- silicon (100) surface (2×1) whose dimers each carry one hydrogen atom and one NH2 group, with all the groups on the same side of the row, Xe atom (no bond to the surface) of reacted XeF2 (split into Xe (with no bond to the surface) and 2 × F (on Si)), surface coverage 0.85 nm⁻²: HSE06 ΔSCF on r²SCAN+rVV10 geometries (remark: not checked against measurements; other products may be lower) Xe 3d5/2 binding energy shift relative to Xe bonded to 2 F in gas-phase XeF2 -4.73 eV
- bare, unpassivated (001) surface of the monoclinic polymorph of HfO2, Xe atom (bonded to 2 F) of intact adsorbed XeF2, surface coverage 0.95 nm⁻²: HSE06 ΔSCF on r²SCAN+rVV10 geometries (remark: not checked against measurements; the surface is metastable, as it has a lower form; at best metastable, as a reacted form is lower; less sure, as electrons probably drifted into a level that the hole pulls down) Xe 3d5/2 binding energy shift relative to Xe bonded to 2 F in gas-phase XeF2 -1.32 eV
- bare Ta(110), Xe atom (no bond to the surface) of reacted XeF2 (split into Xe (with no bond to the surface) and 2 × F (on Ta)), coverage 0.81 per nm²: PBEsol ΔSCF on r²SCAN+rVV10 geometries (remark: not checked against measurements; other products may be lower) XPS chemical shift of Xe 3d5/2 vs. Xe bonded to 2 F in XeF2(g) (adsorbate-free surface work function added) -4.34 eV
- Si0.5Ge0.5(100)-(2×1), with one Cl on each dimer atom, Xe atom (no bond to the surface) of reacted XeF2 (split into Xe (with no bond to the surface), F (on Ge and Si) and F (on Si)), coverage 0.82 per nm²: PBEsol ΔSCF on r²SCAN+rVV10 geometries (remark: not checked against measurements; one random arrangement of the alloy; other products may be lower) Xe 3d5/2 binding energy shift relative to Xe bonded to 2 F in gas-phase XeF2 -4.15 eV